We ran DD-RSH-CAM on interstitial cobalt (Co_i) in ZnSe (remark: a lower state may be missing; this method missed its lab check on levels) and found that its zero-phonon line for hole capture in charge state +1 is 1.66 eV, its Franck-Condon shift d_FC for capture of a hole by a center of charge +1 is 0.58 eV, its emission maximum assuming radiative hole capture by a center of charge +1 is 1.08 eV and its FWHM at 300 K of the luminescence from hole capture by a centre of charge +1 is 0.41 eV.